Calculated properties

## hexagonal Pt2AuCu [P63/mmc]
r²SCAN results
DOS near EF (about ±0.4 eV): 0.576 states/eV per atom

## hexagonal SrPdAu4 [P-6m2]
r²SCAN results
remark: doubtful
DOS near EF (about ±0.4 eV): 0.253 states/eV per atom

## tetragonal Au2PdSn [I-4m2], Ag_{Pd} center, 1/8 substitution
GGA-PBEsol results
remark: doubtful
DOS near EF (about ±0.4 eV): 0.432 states/eV per atom

## Y3AgIn5 [P31m], neutral In vacancy (9-fold site), 27-atom cell
GGA-PBEsol results
DOS near EF (about ±0.4 eV): 0.465 states/eV per atom

## cubic Sc6ZrS8 [Fm-3m], Cl_{S} center (6-fold site), 1/32 substitution
SCAN+rVV10 results
DOS near EF (about ±0.4 eV): 0.489 states/eV per atom

## monoclinic Sr2Pd2In3 [C2/m], Cd_{In} center (4-fold site), 1/12 substitution
vdW-DF2 results
DOS near EF (about ±0.4 eV): 0.521 states/eV per atom

## C40 niobium digermanide, neutral V_{Ge} center, 27-site supercell
GGA-PBEsol results
DOS near EF (about ±0.4 eV): 0.385 states/eV per atom

## tetragonal MgLaZn2In [I-4m2]
HSE12s results
DOS near EF (about ±0.4 eV): 0.463 states/eV per atom

## famatinite Cu3SbS4 [I-42m], In substituting for Sb, 1 in 4
HSE results
DOS near EF (about ±0.4 eV): 0.301 states/eV per atom

## orthorhombic Zr4Ti2BSb2 [Amm2]
r²SCAN results
DOS near EF (about ±0.4 eV): 0.463 states/eV per atom
mixing energy relative to Ti6BSb2 and Zr6BSb2 in the P-62m structure: -25.37 meV per atom

## orthorhombic YAuSi [Pnma], neutral H_{i} center, 24-site supercell
WC results
DOS near EF (about ±0.4 eV): 0.408 states/eV per atom

## TiNi6Zn [P4/mmm]
r2SCAN+rVV10 results
DOS near EF (about ±0.4 eV): 0.620 states/eV per atom
spin polarization ratio near the Fermi energy: -52.45 %
largest atomic spin magnetic moment: 0.298 Bohr magnetons

## tetragonal ZnGa3Al12 [P4/mmm], neutral V_{Al} center (site 1 of 5), 32-site supercell
GGA-PBEsol results
DOS near EF (about ±0.4 eV): 0.397 states/eV per atom

## orthorhombic TaNbMo2 [Pmmm], neutral Ta_{Mo} center (next to 4 Mo and 4 Nb), 32-site supercell
GGA-PBEsol results
DOS near EF (about ±0.4 eV): 0.733 states/eV per atom

## hexagonal Hf3Zr3CoSb2 [P-62m]
GGA-PBEsol results
DOS near EF (about ±0.4 eV): 0.807 states/eV per atom
G_VRH: 77.40 GPa
E_VRH: 194.0 GPa
elastic constant C11: 229.6 GPa
elastic constant C12: 90.83 GPa
elastic constant C13: 83.38 GPa

## monoclinic CePd2Al7In [Cm]
HSE12s results
DOS near EF (about ±0.4 eV): 0.178 states/eV per atom
spin polarization ratio near the Fermi energy: -0.17 %
largest atomic spin magnetic moment: 1.000 Bohr magnetons